gaseous OsI2⁻, quartet, anion of: osmium diiodide; ωB97X-D3(BJ); distance from the osmium centre to a ligand iodine atom: 2.572 Å; I-Os-I bond angle: 180 degrees
gaseous OsI4⁻, quartet, anion of: osmium tetraiodide; ωB97X-D3(BJ); distance from the osmium centre to a ligand iodine atom: 2.595 Å; smallest I–Os–I bond angle: 91 degrees; maximum I–Os–I valence angle: 164 degrees